Within evGW@r²SCAN, KInP2S7 (C2) (at 1 GPa) is found to have a calculated band gap of 4.0 eV.